DFT results

[MACE-MPA-0 (machine-learned potential)] (010)-oriented M'-type lutetium orthotantalate surface, thickness t = 5.4 Å: E_surf = 0.66 J m⁻²